Relaxed structures from a DFT study of vanadium on Mo's site in free-standing monolayer MoSi2N4

They can include metastable forms and reference structures, such as a clean host or a free molecule. Learned potentials proposed many of the starting structures, and made any amorphous part.

A slab (Mo35N144Si72V, charge -1), relaxed in r2SCAN+rVV10:
252
Lattice="17.3378 0 0 -8.6689 15.015 0 0 0 23" pbc="T T F"
N 1.443 0.834 8.026
N 4.334 0.834 8.021
N 7.223 0.834 8.022
N 10.114 0.834 8.022
N 13.003 0.834 8.022
N 15.893 0.834 8.026
N 0 3.33 8.031
N 2.889 3.336 8.021
N 5.779 3.336 8.022
N 8.669 3.337 8.023
N 11.559 3.336 8.023
N 14.448 3.336 8.022
N -1.445 5.837 8.022
N 1.444 5.837 8.022
N 4.334 5.839 8.022
N 7.224 5.839 8.023
N 10.113 5.839 8.023
N 13.003 5.839 8.022
N -2.89 8.341 8.022
N 0 8.341 8.022
N 2.889 8.341 8.022
N 5.779 8.342 8.022
N 8.668 8.342 8.022
N 11.558 8.342 8.022
N -4.336 10.845 8.021
N -1.446 10.844 8.022
N 1.445 10.844 8.022
N 4.336 10.845 8.022
N 7.224 10.844 8.021
N 10.113 10.844 8.021
N -2.892 13.347 8.021
N 0 13.347 8.022
N 2.891 13.347 8.022
N 8.668 13.348 8.026
N -5.786 13.35 8.03
N 5.785 13.35 8.031
Si 2.884 1.665 8.525
Si 5.776 1.667 8.524
Si 8.669 1.667 8.524
Si 11.561 1.667 8.524
Si 14.453 1.665 8.526
Si -1.443 4.166 8.527
Si 1.442 4.166 8.527
Si 4.332 4.169 8.524
Si 7.223 4.17 8.524
Si 10.114 4.17 8.524
Si 13.006 4.169 8.524
Si -2.889 6.672 8.524
Si 0 6.671 8.524
Si 2.888 6.672 8.524
Si 5.778 6.674 8.524
Si 8.669 6.674 8.524
Si 11.559 6.674 8.524
Si -4.335 9.178 8.523
Si -1.445 9.176 8.524
Si 1.445 9.176 8.524
Si 4.335 9.178 8.524
Si 7.224 9.179 8.524
Si 10.113 9.179 8.524
Si -5.783 11.683 8.526
Si -2.892 11.679 8.524
Si 0 11.678 8.523
Si 2.891 11.68 8.524
Si 5.782 11.683 8.527
Si 8.668 11.684 8.525
Si -4.34 14.181 8.526
Si -1.447 14.18 8.523
Si 1.446 14.18 8.524
Si 4.34 14.181 8.527
Si 0 1.659 8.555
Si -7.232 14.185 8.554
Si 7.231 14.185 8.554
N 0 1.63 10.277
N 2.888 1.667 10.255
N 5.778 1.667 10.255
N 8.669 1.668 10.256
N 11.559 1.667 10.256
N 14.449 1.668 10.255
N -1.443 4.167 10.257
N 1.442 4.167 10.257
N 4.333 4.171 10.256
N 7.223 4.171 10.256
N 10.114 4.171 10.256
N 13.004 4.171 10.256
N -2.889 6.673 10.256
N 0 6.673 10.256
N 2.888 6.673 10.256
N 5.778 6.674 10.256
N 8.668 6.674 10.256
N 11.559 6.674 10.256
N -4.335 9.177 10.255
N -1.445 9.176 10.256
N 1.444 9.176 10.256
N 4.334 9.177 10.256
N 7.223 9.177 10.256
N 10.114 9.177 10.255
N -5.782 11.682 10.256
N -2.89 11.678 10.255
N 0 11.678 10.256
N 2.89 11.679 10.256
N 5.781 11.682 10.256
N 8.668 11.68 10.255
N -7.258 14.2 10.276
N -4.339 14.181 10.256
N -1.446 14.18 10.255
N 1.445 14.18 10.256
N 4.339 14.181 10.257
N 7.257 14.2 10.277
V 0 0 11.5
Mo 2.874 0.002 11.5
Mo 5.775 -0.001 11.5
Mo 8.669 -0.001 11.5
Mo 11.562 -0.001 11.5
Mo 14.463 0.002 11.5
Mo 1.439 2.488 11.5
Mo 4.331 2.501 11.5
Mo 7.223 2.501 11.5
Mo 10.114 2.501 11.5
Mo 13.006 2.501 11.5
Mo 15.898 2.488 11.5
Mo -2.887 5.002 11.5
Mo 0 5.001 11.5
Mo 2.886 5.002 11.5
Mo 5.778 5.005 11.5
Mo 8.668 5.005 11.5
Mo 11.559 5.005 11.5
Mo -4.334 7.508 11.5
Mo -1.445 7.507 11.5
Mo 1.444 7.507 11.5
Mo 4.333 7.508 11.5
Mo 7.223 7.509 11.5
Mo 10.114 7.509 11.5
Mo -5.781 10.014 11.5
Mo -2.89 10.011 11.5
Mo 0 10.01 11.5
Mo 2.89 10.011 11.5
Mo 5.78 10.014 11.5
Mo 8.669 10.013 11.5
Mo -4.338 12.514 11.5
Mo -1.446 12.512 11.5
Mo 1.445 12.512 11.5
Mo 4.337 12.514 11.5
Mo 7.233 12.525 11.5
Mo 10.104 12.525 11.5
N 0 1.63 12.723
N 2.888 1.667 12.745
N 5.778 1.667 12.744
N 8.668 1.668 12.744
N 11.559 1.667 12.745
N 14.449 1.668 12.745
N -1.443 4.167 12.744
N 1.442 4.167 12.744
N 4.333 4.171 12.745
N 7.223 4.171 12.744
N 10.114 4.171 12.744
N 13.004 4.171 12.745
N -2.889 6.673 12.745
N 0 6.673 12.745
N 2.888 6.673 12.745
N 5.778 6.674 12.744
N 8.669 6.674 12.744
N 11.559 6.674 12.744
N -4.335 9.177 12.745
N -1.445 9.176 12.745
N 1.444 9.176 12.745
N 4.334 9.177 12.745
N 7.223 9.177 12.744
N 10.114 9.177 12.744
N -5.782 11.682 12.743
N -2.89 11.679 12.744
N 0 11.678 12.745
N 2.89 11.679 12.745
N 5.781 11.682 12.744
N 8.669 11.68 12.745
N -7.258 14.2 12.723
N -4.339 14.181 12.743
N -1.446 14.18 12.745
N 1.445 14.18 12.745
N 4.339 14.181 12.744
N 7.257 14.2 12.723
Si 0 1.659 14.446
Si -7.232 14.185 14.445
Si 7.232 14.185 14.445
Si 2.884 1.665 14.474
Si 5.776 1.667 14.476
Si 8.668 1.667 14.476
Si 11.561 1.667 14.476
Si 14.453 1.666 14.475
Si -1.443 4.166 14.474
Si 1.442 4.166 14.474
Si 4.332 4.169 14.476
Si 7.223 4.17 14.476
Si 10.114 4.17 14.476
Si 13.005 4.169 14.476
Si -2.889 6.672 14.477
Si 0 6.671 14.477
Si 2.888 6.672 14.477
Si 5.778 6.674 14.476
Si 8.669 6.674 14.476
Si 11.559 6.674 14.476
Si -4.336 9.178 14.477
Si -1.445 9.176 14.477
Si 1.445 9.176 14.477
Si 4.335 9.178 14.477
Si 7.224 9.179 14.476
Si 10.113 9.179 14.476
Si -5.783 11.683 14.473
Si -2.892 11.68 14.476
Si 0 11.679 14.477
Si 2.891 11.68 14.477
Si 5.782 11.683 14.473
Si 8.669 11.684 14.474
Si -4.341 14.181 14.473
Si -1.447 14.18 14.477
Si 1.446 14.18 14.477
Si 4.34 14.181 14.474
N 1.444 0.833 14.973
N 4.334 0.834 14.978
N 7.223 0.834 14.978
N 10.113 0.834 14.978
N 13.003 0.834 14.979
N 15.894 0.833 14.974
N 0 3.33 14.97
N 2.889 3.336 14.979
N 5.779 3.336 14.978
N 8.668 3.337 14.978
N 11.558 3.337 14.978
N 14.448 3.336 14.979
N -1.445 5.837 14.979
N 1.444 5.837 14.979
N 4.334 5.839 14.978
N 7.224 5.839 14.978
N 10.113 5.839 14.978
N 13.003 5.839 14.979
N -2.89 8.342 14.978
N 0 8.341 14.979
N 2.889 8.342 14.979
N 5.779 8.342 14.978
N 8.669 8.342 14.978
N 11.558 8.342 14.978
N -4.336 10.846 14.978
N -1.446 10.844 14.978
N 1.445 10.844 14.978
N 4.336 10.845 14.979
N 7.224 10.845 14.978
N 10.113 10.845 14.978
N -2.892 13.347 14.978
N 0 13.347 14.978
N 2.891 13.347 14.979
N 5.785 13.35 14.969
N 8.669 13.348 14.973
N -5.786 13.35 14.969

A slab (Mo35N144Si72V, charge -1), relaxed in HSE06:
252
Lattice="17.2989 0 0 -8.6494 14.9813 0 0 0 23" pbc="T T F"
N 1.441 0.832 8.038
N 4.324 0.832 8.033
N 7.208 0.832 8.034
N 10.091 0.832 8.034
N 12.974 0.832 8.034
N 15.858 0.831 8.038
N 0 3.322 8.043
N 2.883 3.329 8.033
N 5.766 3.329 8.034
N 8.649 3.329 8.034
N 11.532 3.329 8.034
N 14.416 3.329 8.033
N -1.441 5.824 8.034
N 1.441 5.824 8.034
N 4.325 5.826 8.034
N 7.208 5.826 8.034
N 10.091 5.826 8.034
N 12.974 5.826 8.034
N -2.883 8.323 8.034
N 0 8.322 8.034
N 2.883 8.323 8.034
N 5.766 8.323 8.034
N 8.649 8.323 8.034
N 11.532 8.323 8.034
N -4.326 10.821 8.033
N -1.442 10.82 8.034
N 1.442 10.82 8.034
N 4.326 10.821 8.034
N 7.208 10.82 8.033
N 10.091 10.82 8.033
N -5.772 13.32 8.042
N -2.885 13.317 8.033
N 0 13.317 8.034
N 2.885 13.317 8.034
N 5.772 13.32 8.043
N 8.649 13.318 8.038
Si 2.878 1.662 8.539
Si 5.763 1.663 8.537
Si 8.649 1.664 8.537
Si 11.535 1.663 8.537
Si 14.42 1.662 8.539
Si -1.439 4.156 8.54
Si 1.439 4.156 8.54
Si 4.322 4.16 8.537
Si 7.207 4.161 8.537
Si 10.092 4.161 8.537
Si 12.976 4.16 8.537
Si -2.882 6.657 8.537
Si 0 6.656 8.537
Si 2.882 6.657 8.537
Si 5.765 6.659 8.537
Si 8.649 6.659 8.537
Si 11.533 6.659 8.537
Si -4.325 9.157 8.537
Si -1.442 9.155 8.537
Si 1.442 9.155 8.537
Si 4.325 9.157 8.537
Si 7.208 9.158 8.537
Si 10.091 9.158 8.537
Si -5.77 11.657 8.54
Si -2.885 11.653 8.537
Si 0 11.652 8.537
Si 2.885 11.653 8.537
Si 5.77 11.657 8.54
Si 8.649 11.658 8.538
Si -4.33 14.15 8.54
Si -1.444 14.149 8.537
Si 1.443 14.149 8.537
Si 4.33 14.149 8.54
Si 0 1.655 8.568
Si -7.216 14.153 8.567
Si 7.216 14.153 8.568
N 0 1.626 10.29
N 2.882 1.664 10.268
N 5.765 1.664 10.269
N 8.649 1.664 10.269
N 11.533 1.664 10.269
N 14.417 1.664 10.268
N -1.44 4.157 10.27
N 1.439 4.157 10.27
N 4.324 4.161 10.269
N 7.207 4.161 10.269
N 10.091 4.161 10.269
N 12.975 4.161 10.269
N -2.882 6.658 10.269
N 0 6.657 10.269
N 2.882 6.658 10.269
N 5.765 6.659 10.269
N 8.649 6.659 10.269
N 11.533 6.659 10.269
N -4.325 9.156 10.268
N -1.442 9.155 10.269
N 1.441 9.155 10.269
N 4.325 9.156 10.269
N 7.207 9.156 10.269
N 10.091 9.156 10.269
N -5.769 11.656 10.27
N -2.884 11.652 10.269
N 0 11.652 10.269
N 2.884 11.653 10.269
N 5.769 11.656 10.27
N 8.649 11.654 10.268
N -4.33 14.149 10.27
N -1.443 14.148 10.268
N 1.443 14.149 10.269
N 4.33 14.149 10.27
N -7.241 14.168 10.29
N 7.241 14.168 10.29
V 0 0 11.5
Mo 2.868 0.002 11.5
Mo 5.762 -0.001 11.5
Mo 8.649 -0.001 11.5
Mo 11.536 -0.001 11.5
Mo 14.431 0.003 11.5
Mo 1.436 2.482 11.5
Mo 4.322 2.496 11.5
Mo 7.207 2.496 11.5
Mo 10.092 2.496 11.5
Mo 12.976 2.495 11.5
Mo 15.863 2.482 11.5
Mo -2.881 4.991 11.5
Mo 0 4.99 11.5
Mo 2.88 4.991 11.5
Mo 5.765 4.994 11.5
Mo 8.649 4.994 11.5
Mo 11.534 4.993 11.5
Mo -4.324 7.491 11.5
Mo -1.441 7.49 11.5
Mo 1.441 7.49 11.5
Mo 4.324 7.491 11.5
Mo 7.207 7.492 11.5
Mo 10.091 7.492 11.5
Mo -5.768 9.991 11.499
Mo -2.884 9.988 11.5
Mo 0 9.988 11.5
Mo 2.884 9.988 11.5
Mo 5.768 9.991 11.5
Mo 8.649 9.99 11.499
Mo -4.328 12.486 11.5
Mo -1.443 12.484 11.5
Mo 1.442 12.485 11.5
Mo 4.328 12.487 11.5
Mo 7.218 12.497 11.5
Mo 10.081 12.496 11.5
N 0 1.626 12.71
N 2.882 1.664 12.731
N 5.766 1.664 12.731
N 8.649 1.664 12.731
N 11.533 1.664 12.731
N 14.417 1.664 12.732
N -1.439 4.157 12.73
N 1.439 4.157 12.73
N 4.324 4.161 12.731
N 7.207 4.161 12.731
N 10.091 4.161 12.731
N 12.975 4.161 12.731
N -2.882 6.658 12.731
N 0 6.657 12.731
N 2.882 6.658 12.731
N 5.765 6.659 12.731
N 8.649 6.659 12.73
N 11.533 6.659 12.731
N -4.325 9.156 12.731
N -1.442 9.155 12.731
N 1.441 9.155 12.731
N 4.325 9.157 12.731
N 7.207 9.156 12.73
N 10.091 9.156 12.73
N -5.769 11.656 12.729
N -2.884 11.652 12.73
N 0 11.652 12.731
N 2.884 11.653 12.731
N 5.769 11.656 12.73
N 8.649 11.654 12.731
N -4.33 14.149 12.73
N -1.443 14.148 12.731
N 1.443 14.148 12.731
N 4.33 14.149 12.73
N -7.241 14.168 12.71
N 7.241 14.168 12.71
Si 0 1.656 14.432
Si -7.216 14.153 14.432
Si 7.215 14.154 14.432
Si 2.878 1.662 14.461
Si 5.764 1.663 14.462
Si 8.649 1.664 14.463
Si 11.535 1.663 14.463
Si 14.42 1.662 14.461
Si -1.44 4.156 14.46
Si 1.439 4.156 14.46
Si 4.322 4.16 14.462
Si 7.207 4.161 14.462
Si 10.092 4.161 14.463
Si 12.976 4.16 14.463
Si -2.882 6.657 14.463
Si 0 6.656 14.463
Si 2.882 6.657 14.463
Si 5.765 6.659 14.463
Si 8.649 6.659 14.462
Si 11.533 6.659 14.463
Si -4.325 9.157 14.463
Si -1.442 9.155 14.463
Si 1.442 9.155 14.463
Si 4.325 9.157 14.463
Si 7.208 9.158 14.462
Si 10.091 9.158 14.462
Si -5.77 11.657 14.459
Si -2.885 11.653 14.462
Si 0 11.652 14.463
Si 2.885 11.654 14.463
Si 5.769 11.657 14.459
Si 8.649 11.658 14.461
Si -4.33 14.15 14.459
Si -1.444 14.149 14.463
Si 1.443 14.149 14.463
Si 4.33 14.15 14.46
N 1.441 0.832 14.962
N 4.324 0.832 14.966
N 7.208 0.832 14.966
N 10.091 0.832 14.966
N 12.974 0.832 14.967
N 15.858 0.832 14.962
N 0 3.322 14.957
N 2.883 3.329 14.966
N 5.766 3.329 14.965
N 8.649 3.329 14.965
N 11.532 3.329 14.966
N 14.415 3.329 14.967
N -1.441 5.824 14.966
N 1.441 5.824 14.966
N 4.325 5.826 14.966
N 7.208 5.826 14.965
N 10.091 5.826 14.965
N 12.974 5.826 14.966
N -2.884 8.323 14.966
N 0 8.322 14.966
N 2.883 8.323 14.966
N 5.766 8.323 14.966
N 8.649 8.323 14.965
N 11.532 8.323 14.966
N -4.326 10.821 14.966
N -1.442 10.82 14.966
N 1.442 10.82 14.966
N 4.326 10.821 14.966
N 7.208 10.82 14.966
N 10.091 10.82 14.966
N -5.772 13.32 14.957
N -2.885 13.317 14.966
N 0 13.317 14.966
N 2.885 13.317 14.966
N 5.772 13.32 14.957
N 8.649 13.318 14.961

A slab (Mo35N144Si72V, charge -2, net moment 5 μB), relaxed in r2SCAN+rVV10:
252
Lattice="17.3378 0 0 -8.6689 15.015 0 0 0 23" pbc="T T F"
N 1.442 0.831 8.031
N 4.332 0.834 8.025
N 7.223 0.835 8.022
N 10.113 0.835 8.021
N 13.004 0.834 8.024
N 15.894 0.832 8.031
N -0.001 3.339 8.019
N 2.887 3.336 8.024
N 5.778 3.336 8.021
N 8.668 3.337 8.022
N 11.559 3.337 8.021
N 14.449 3.336 8.023
N -1.445 5.841 8.019
N 1.444 5.841 8.019
N 4.333 5.839 8.021
N 7.223 5.839 8.021
N 10.113 5.839 8.021
N 13.004 5.839 8.021
N -2.889 8.342 8.019
N -0.001 8.344 8.018
N 2.888 8.342 8.019
N 5.778 8.341 8.02
N 8.668 8.341 8.02
N 11.558 8.341 8.02
N -4.333 10.844 8.015
N -1.445 10.845 8.019
N 1.444 10.846 8.019
N 4.332 10.844 8.015
N 7.224 10.844 8.024
N 10.112 10.843 8.024
N -5.785 13.349 8.03
N -2.892 13.348 8.021
N -0.001 13.348 8.021
N 2.891 13.348 8.021
N 5.784 13.349 8.03
N 8.668 13.345 8.031
Si -0.001 1.668 8.545
Si 2.883 1.665 8.536
Si 5.776 1.668 8.533
Si 8.668 1.668 8.532
Si 11.56 1.668 8.533
Si 14.453 1.666 8.535
Si -1.444 4.172 8.532
Si 1.442 4.172 8.532
Si 4.332 4.17 8.532
Si 7.222 4.17 8.532
Si 10.114 4.17 8.532
Si 13.005 4.17 8.532
Si -2.889 6.674 8.531
Si -0.001 6.675 8.529
Si 2.888 6.674 8.531
Si 5.778 6.673 8.531
Si 8.668 6.673 8.532
Si 11.558 6.673 8.531
Si -4.334 9.176 8.53
Si -1.445 9.177 8.53
Si 1.444 9.177 8.53
Si 4.333 9.177 8.53
Si 7.223 9.176 8.531
Si 10.113 9.176 8.531
Si -5.779 11.68 8.526
Si -2.891 11.679 8.529
Si -0.001 11.68 8.531
Si 2.89 11.679 8.529
Si 5.778 11.68 8.526
Si 8.668 11.682 8.538
Si -4.34 14.18 8.534
Si -1.447 14.181 8.532
Si 1.446 14.181 8.531
Si 4.339 14.181 8.534
Si -7.234 14.181 8.573
Si 7.232 14.181 8.572
N 0 1.693 10.265
N 2.887 1.663 10.264
N 5.777 1.667 10.26
N 8.668 1.668 10.26
N 11.558 1.667 10.26
N 14.448 1.665 10.262
N -1.446 4.181 10.26
N 1.444 4.182 10.261
N 4.333 4.173 10.26
N 7.223 4.169 10.26
N 10.113 4.17 10.26
N 13.003 4.173 10.259
N -2.89 6.676 10.259
N -0.001 6.682 10.257
N 2.889 6.676 10.259
N 5.778 6.672 10.258
N 8.668 6.672 10.259
N 11.558 6.672 10.258
N -4.331 9.174 10.257
N -1.445 9.177 10.258
N 1.444 9.178 10.258
N 4.33 9.175 10.257
N 7.223 9.171 10.258
N 10.113 9.171 10.258
N -5.765 11.665 10.253
N -2.887 11.677 10.257
N 0 11.68 10.259
N 2.886 11.677 10.257
N 5.764 11.667 10.254
N 8.668 11.677 10.269
N -7.255 14.173 10.291
N -4.336 14.18 10.263
N -1.445 14.18 10.259
N 1.444 14.18 10.259
N 4.335 14.181 10.262
N 7.252 14.172 10.29
Mo 5.777 0 11.5
Mo 11.56 0 11.5
Mo 14.45 -0.001 11.5
V -0.003 0.095 11.5
Mo -1.436 2.515 11.5
Mo 1.433 2.517 11.5
Mo 4.329 2.499 11.5
Mo 7.224 2.502 11.5
Mo 10.113 2.502 11.5
Mo 13.006 2.5 11.5
Mo -2.894 5.011 11.5
Mo -0.001 5.015 11.5
Mo 2.893 5.011 11.5
Mo 5.777 5.006 11.5
Mo 8.668 5.003 11.5
Mo 11.56 5.005 11.5
Mo -4.335 7.507 11.5
Mo -1.444 7.512 11.5
Mo 1.442 7.512 11.5
Mo 4.333 7.507 11.5
Mo 7.222 7.506 11.5
Mo 10.114 7.506 11.5
Mo -5.776 10.002 11.5
Mo -2.888 10.011 11.5
Mo -0.001 10.011 11.5
Mo 2.887 10.011 11.5
Mo 5.775 10.003 11.5
Mo 8.668 10.002 11.5
Mo -7.191 12.488 11.5
Mo -4.331 12.506 11.5
Mo -1.444 12.512 11.5
Mo 1.443 12.513 11.5
Mo 4.329 12.508 11.5
Mo 7.191 12.49 11.5
Mo -5.781 15.012 11.5
Mo -0.001 15.012 11.5
N 0 1.693 12.735
N 2.887 1.663 12.736
N 5.777 1.667 12.74
N 8.668 1.668 12.74
N 11.559 1.667 12.74
N 14.448 1.665 12.738
N -1.446 4.181 12.74
N 1.444 4.182 12.739
N 4.333 4.173 12.74
N 7.223 4.169 12.74
N 10.113 4.17 12.74
N 13.003 4.173 12.74
N -2.89 6.676 12.741
N -0.001 6.682 12.743
N 2.889 6.676 12.741
N 5.778 6.672 12.742
N 8.668 6.672 12.741
N 11.558 6.672 12.742
N -4.331 9.174 12.743
N -1.445 9.177 12.742
N 1.444 9.178 12.742
N 4.33 9.175 12.743
N 7.223 9.171 12.742
N 10.113 9.171 12.742
N -5.764 11.665 12.747
N -2.887 11.677 12.743
N 0 11.68 12.741
N 2.886 11.677 12.743
N 5.764 11.667 12.746
N 8.668 11.677 12.731
N -7.255 14.173 12.709
N -4.336 14.18 12.737
N -1.445 14.18 12.741
N 1.444 14.18 12.741
N 4.335 14.181 12.738
N 7.252 14.172 12.71
Si -7.234 14.181 14.427
Si 7.232 14.181 14.428
Si -0.001 1.668 14.455
Si 2.883 1.665 14.464
Si 5.776 1.668 14.467
Si 8.668 1.668 14.468
Si 11.56 1.668 14.467
Si 14.453 1.666 14.465
Si -1.444 4.172 14.468
Si 1.442 4.172 14.468
Si 4.332 4.17 14.468
Si 7.222 4.17 14.468
Si 10.114 4.17 14.468
Si 13.005 4.17 14.468
Si -2.889 6.674 14.469
Si -0.001 6.675 14.471
Si 2.888 6.674 14.469
Si 5.778 6.673 14.469
Si 8.668 6.673 14.468
Si 11.558 6.673 14.469
Si -4.334 9.176 14.47
Si -1.445 9.177 14.47
Si 1.444 9.177 14.47
Si 4.333 9.177 14.47
Si 7.223 9.176 14.469
Si 10.113 9.176 14.469
Si -5.779 11.68 14.474
Si -2.891 11.679 14.471
Si -0.001 11.68 14.469
Si 2.89 11.679 14.471
Si 5.778 11.68 14.474
Si 8.668 11.682 14.462
Si -4.34 14.18 14.466
Si -1.447 14.181 14.468
Si 1.446 14.181 14.469
Si 4.339 14.181 14.466
N 1.442 0.831 14.969
N 4.332 0.834 14.975
N 7.223 0.835 14.978
N 10.113 0.835 14.979
N 13.004 0.834 14.976
N 15.894 0.832 14.969
N -0.001 3.339 14.981
N 2.887 3.336 14.976
N 5.778 3.336 14.979
N 8.668 3.337 14.978
N 11.559 3.337 14.979
N 14.449 3.336 14.977
N -1.445 5.841 14.981
N 1.444 5.841 14.981
N 4.333 5.839 14.979
N 7.223 5.839 14.979
N 10.113 5.839 14.979
N 13.004 5.839 14.979
N -2.889 8.342 14.981
N -0.001 8.344 14.982
N 2.888 8.342 14.981
N 5.778 8.341 14.98
N 8.668 8.341 14.98
N 11.558 8.341 14.98
N -4.333 10.844 14.985
N -1.445 10.845 14.981
N 1.444 10.846 14.981
N 4.332 10.844 14.985
N 7.224 10.844 14.976
N 10.112 10.843 14.976
N -5.785 13.349 14.97
N -2.892 13.348 14.979
N -0.001 13.348 14.979
N 2.891 13.348 14.979
N 5.784 13.349 14.97
N 8.668 13.345 14.969
